First-principles data

Crystal & Space group & System & Functional & Result \\
\hline
NaSrIrH6 & F-43m & - & LDA & min. optical phonon freq. at Γ (imag. as negative) 142.2 cm^-1 \\
In5N2P3 & R3m & - & r²SCAN & min. optical phonon freq. at Γ (imag. as negative) 37.95 cm^-1 \\
Th2P2Se & P-3m1 & - & LDA+SOC & min. optical phonon freq. at Γ (imag. as negative) 75.57 cm^-1 \\
MgAg2SnS4 & P-42m & -2% biaxial strain in the (001) plane & HSE & min. optical phonon freq. at Γ (imag. as negative) 35.70 cm^-1 \\
Cd3Pt4In & I4/mmm & - & PET-OMAD-S (machine-learned potential) & min. optical phonon freq. at Γ (imag. as negative) 68.40 cm^-1 \\
AlB2As3 & I-4m2 & - & r²SCAN & min. optical phonon freq. at Γ (imag. as negative) 113.3 cm^-1; isotropic average of the lattice thermal conductivity tensor at room temperature 95.18 W m-1 K-1; in-plane (⊥ c) lattice thermal conductivity at room temperature 110.0 W m-1 K-1; mean phonon thermal conductivity κph at room temperature, excluding phonon-isotope scattering 97.33 W m-1 K-1 \\
CsNCO & R3m & - & GGA-PBEsol & min. optical phonon freq. at Γ (imag. as negative) 93.13 cm^-1; average high-frequency dielectric constant 2.145; long-wavelength refractive index n∞ averaged over polarisation directions 1.465; birefringence (ne − no) 0.200 \\
Bi2SbS & R-3m & - & vdW-DF2 & min. optical phonon freq. at Γ (imag. as negative) -75.51 cm^-1 \\
Ca2Pd & I4/mcm & - & PET-OMat-S (machine-learned potential) & min. optical phonon freq. at Γ (imag. as negative) 50.84 cm^-1 \\
Sr2CuInO3S & P4/nmm & - & HSE & min. optical phonon freq. at Γ (imag. as negative) -50.77 cm^-1 \\
La2InSi2 & Immm & - & GGA-PBEsol & min. optical phonon freq. at Γ (imag. as negative) 93.41 cm^-1; electron-phonon mass enhancement parameter λ 0.414; electron mean free path λ (300 K) 5.331 nm \\
HfZr2N & C2 & uniaxial strain ε = +1% along [100] & GGA-PBEsol & min. optical phonon freq. at Γ (imag. as negative) 87.44 cm^-1 \\
CaSnO3 & C2/m & - & r2SCAN+rVV10 & min. optical phonon freq. at Γ (imag. as negative) 67.63 cm^-1 \\
LiZrSe2 & P-3m1 & uniaxial strain ε = +1.5% along [0001] & HSEsol & min. optical phonon freq. at Γ (imag. as negative) 147.8 cm^-1 \\
MgZn3SSe3 & P3m1 & - & r²SCAN & min. optical phonon freq. at Γ (imag. as negative) 40.80 cm^-1; average high-frequency dielectric constant 5.532; long-wavelength refractive index n∞ averaged over polarisation directions 2.352; birefringence (ne − no) -0.007 \\
CaCoF6 & R-3m & - & r²SCAN & min. optical phonon freq. at Γ (imag. as negative) -56.00 cm^-1 \\